| Formula | Space group | System | Functional | Remark | Result |
|---|---|---|---|---|---|
| Ti3PdAl4 | P4/mmm | - | r2SCAN meta-GGA | - | modulus of rigidity 71 GPa; Young's modulus 181 GPa |
| AgZn2InS4 | I-42m | - | the study of doping limits (r2SCAN, against HSE06's band edges) | - | n-type dopability limit below the conduction-band minimum (CBM) 0.352 eV; p-type pinning energy relative to the VBM 0.63 eV |
| Th2MgGa2(310) surface | P4/mbm | - | r2SCAN meta-GGA | - | vacuum work function 3.59 eV |
| Zn3BeS4 | R3m | point defect Sn_S | the study of a defect (r2SCAN, against HSE06's band edges) | - | E_f(defect) at EF = (EV + EC)/2 for the most favorable chemical potentials 2.93 eV |
| SrZnB2O5 | P-1 | - | r2SCAN meta-GGA | - | volumetric mass density 4.02 g cm⁻³; ΔE vs. competing phases 72 meV per atom; cohesive energy Ec 5.85 eV per atom |
| tantalum dinitride | Pcca | - | r2SCAN meta-GGA | - | maximum atomic magnetic moment μ_max 0.24 μB; magnetization 0.00 T; spin polarization ratio at the Fermi energy (absolute value) 0.00 % |
| Ni5ZnGa2(221) surface | Cmmm | NM calculation | r2SCAN meta-GGA | - | surface energy γ 1.75 J/m^2 |
| NiAs-type NbS | P63/mmc | (10-11) surface | r2SCAN+rVV10 | perhaps lowered by a distortion | surface energy γ 1.27 J/m^2 |
| yttrium monosilicide | Pnma | - | r2SCAN meta-GGA | - | average energy of a set of vacancies 2.19 eV |
| Ba3Si6O12N2 | P-3 | - | r2SCAN meta-GGA | - | cell volume per atom 13.8 Å3/atom |
| TiSi17N24 | Pm | - | r2SCAN meta-GGA | - | modulus of rigidity 120 GPa; Young's modulus 310 GPa |
| DyBiSe3 | R3m | - | rev-vdW-DF2 | - | volumetric mass density 7.10 g cm⁻³; ΔE vs. competing phases 43 meV per atom |
| CeZr3O8 | I-42m | - | HSE06 hybrid DFT | - | calculated energy band gap 3.90 eV |
| Rh2HfSn(100) surface | I4/mmm | - | r2SCAN meta-GGA | - | surface energy γ 1.76 J/m^2 |
| PbGa24Si7C8N24 | Cm | - | r2SCANh | - | calculated Eg^SOC 3.44 eV; volumetric mass density 5.82 g cm⁻³; ΔE vs. competing phases 110 meV per atom |
| MgBe2Se3 | Cc | - | HSE06 hybrid DFT | - | total magnetic moment per atom 0.00 μ_B/atom |